Calculated properties

| crystal | theory | remark | reaction energy (each species adsorbed separately) [eV] |
|---|---|---|---|
| SiF₂N(CH₃)₂(ads) → N(CH₃)₂(ads) + SiF₂(ads) on NiSi₂(111) with Si termination | r2SCAN+rVV10//rev-vdW-DF2 | not checked against measurements | 0.47 |
| the reaction cyclo[CH(O)CHCHCHCH]* → CHCHCHCHCHO* on Co(0001) | optB88-vdW//rev-vdW-DF2 | not checked against measurements | -0.18 |